* gas-phase oxidative addition of SiHCl3 to PtCl2(CO) to form PtH(SiCl3)Cl2(CO): ωB97M-V//ωB97X-D3(BJ) Eckart tunneling correction factor for the highest transition state at 100 °C 1, Eckart tunneling correction factor for the highest transition state at 200 °C 1, Eckart tunneling correction factor for the highest transition state at 300 °C 1, Eckart tunneling correction factor for the highest transition state at 400 °C 1
* the gas-phase silylation Hf(N(CH3)2)3Cp + Si2H6 → Hf(N(CH3)2)2(SiH3)Cp + SiH3N(CH3)2: ωB97M-V//ωB97X-D3(BJ) Eckart tunneling correction factor for the highest transition state at 100 °C 1, Eckart tunneling correction factor for the highest transition state at 200 °C 1, Eckart tunneling correction factor for the highest transition state at 300 °C 1, Eckart tunneling correction factor for the highest transition state at 400 °C 1
* gas-phase protolysis WH(CH3O)Cp2 + CH3OH → W(CH3O)2Cp2 + H2: ωB97M-V//ωB97X-D3(BJ) Eckart tunneling correction factor for the highest transition state at 100 °C 4, Eckart tunneling correction factor for the highest transition state at 200 °C 2.1, Eckart tunneling correction factor for the highest transition state at 300 °C 1.6, Eckart tunneling correction factor for the highest transition state at 400 °C 1.4
* gas-phase conversion of Ga(CH3)2(OH) to Ga(CH3)(OH)2 via protonolysis by H2O with release of CH4: ωB97M-V//ωB97X-D3(BJ) Eckart tunneling correction factor for the highest transition state at 100 °C 4.4, Eckart tunneling correction factor for the highest transition state at 200 °C 2.3, Eckart tunneling correction factor for the highest transition state at 300 °C 1.8, Eckart tunneling correction factor for the highest transition state at 400 °C 1.5
* the gas-phase abstraction Ru(MeCp)2 + NH2 → Ru(cyclo[C(CH2)CHCHCHCH])(MeCp) + NH3: ωB97M-V//ωB97X-D3(BJ) Eckart tunneling correction factor for the highest transition state at 100 °C 9.1, Eckart tunneling correction factor for the highest transition state at 200 °C 3.8, Eckart tunneling correction factor for the highest transition state at 300 °C 2.5, Eckart tunneling correction factor for the highest transition state at 400 °C 1.9
* gas-phase reaction of Ir(C2H4)(acac) with CH4 to give IrH(C2H4)(acac)(CH3), acac: acetylacetonate: ωB97M-V//ωB97X-D3(BJ) Eckart tunneling correction factor for the highest transition state at 100 °C 1, Eckart tunneling correction factor for the highest transition state at 200 °C 1, Eckart tunneling correction factor for the highest transition state at 300 °C 1, Eckart tunneling correction factor for the highest transition state at 400 °C 1
* gas-phase ligand exchange Cu(dmap)2 + AlH(CH3)2 → CuH(dmap) + Al(dmap)(CH3)2, dmap: 1-dimethylamino-2-propoxide: ωB97M-V//ωB97X-D3(BJ) Eckart tunneling correction factor for the highest transition state at 100 °C 1, Eckart tunneling correction factor for the highest transition state at 200 °C 1, Eckart tunneling correction factor for the highest transition state at 300 °C 1, Eckart tunneling correction factor for the highest transition state at 400 °C 1
* gas-phase conversion of RuF5 to RuF4I via protonolysis by HI with release of HF: ωB97M-V//ωB97X-D3(BJ) Eckart tunneling correction factor for the highest transition state at 100 °C 1, Eckart tunneling correction factor for the highest transition state at 200 °C 1, Eckart tunneling correction factor for the highest transition state at 300 °C 1, Eckart tunneling correction factor for the highest transition state at 400 °C 1
* the gas-phase abstraction Sc(MeCp)3 + OH → Sc(cyclo[C(CH2)CHCHCHCH])(MeCp)2 + H2O: ωB97M-V//ωB97X-D3(BJ) Eckart tunneling correction factor for the highest transition state at 100 °C 1, Eckart tunneling correction factor for the highest transition state at 200 °C 1, Eckart tunneling correction factor for the highest transition state at 300 °C 1, Eckart tunneling correction factor for the highest transition state at 400 °C 1
* gas-phase conversion of TiBr3Cl to TiBr2Cl2 via protonolysis by HCl with release of HBr: ωB97M-V//ωB97X-D3(BJ) Eckart tunneling correction factor for the highest transition state at 100 °C 1.2, Eckart tunneling correction factor for the highest transition state at 200 °C 1.1, Eckart tunneling correction factor for the highest transition state at 300 °C 1.1, Eckart tunneling correction factor for the highest transition state at 400 °C 1
* exchange reaction WH(O)2Cl(g) + AlH3(g) → WH2(O)2(g) + AlH2Cl(g): ωB97M-V//ωB97X-D3(BJ) Eckart tunneling correction factor for the highest transition state at 100 °C 1, Eckart tunneling correction factor for the highest transition state at 200 °C 1, Eckart tunneling correction factor for the highest transition state at 300 °C 1, Eckart tunneling correction factor for the highest transition state at 400 °C 1
* gas-phase ligand exchange RhCl3 + Si(CH3)3(N(CH3)2) → Rh(N(CH3)2)Cl2 + SiCl(CH3)3: ωB97M-V//ωB97X-D3(BJ) quantum tunnelling correction factor at 100 °C from the Eckart model for the singlet pathway's highest transition state 1, quantum tunnelling correction factor at 200 °C from the Eckart model for the singlet pathway's highest transition state 1, quantum tunnelling correction factor at 300 °C from the Eckart model for the singlet pathway's highest transition state 1, quantum tunnelling correction factor at 400 °C from the Eckart model for the singlet pathway's highest transition state 1
* gas-phase formation of MoO2(SiCl3)I and SiCl3I from MoO2I2 and Si2Cl6 by silylation: ωB97M-V//ωB97X-D3(BJ) Eckart tunneling correction factor for the highest transition state at 100 °C 1, Eckart tunneling correction factor for the highest transition state at 200 °C 1, Eckart tunneling correction factor for the highest transition state at 300 °C 1, Eckart tunneling correction factor for the highest transition state at 400 °C 1
* gas-phase ligand exchange Ir(hfac)(CO)2 + BH3 → IrH(CO)2 + BH2OC(CF3)(CHC(CF3)(O)), hfac: hexafluoroacetylacetonate: ωB97M-V//ωB97X-D3(BJ) Eckart tunneling correction factor for the highest transition state at 100 °C 1, Eckart tunneling correction factor for the highest transition state at 200 °C 1, Eckart tunneling correction factor for the highest transition state at 300 °C 1, Eckart tunneling correction factor for the highest transition state at 400 °C 1
* the gas-phase abstraction RuH2(PF3)4 + CH3 → RuH(PF3)4 + CH4: ωB97M-V//ωB97X-D3(BJ) Eckart tunneling correction factor for the highest transition state at 100 °C 1, Eckart tunneling correction factor for the highest transition state at 200 °C 1, Eckart tunneling correction factor for the highest transition state at 300 °C 1, Eckart tunneling correction factor for the highest transition state at 400 °C 1
* gas-phase conversion of SnCl2 to SnClI via protonolysis by HI with release of HCl: ωB97M-V//ωB97X-D3(BJ) Eckart tunneling correction factor for the highest transition state at 100 °C 1, Eckart tunneling correction factor for the highest transition state at 200 °C 1, Eckart tunneling correction factor for the highest transition state at 300 °C 1, Eckart tunneling correction factor for the highest transition state at 400 °C 1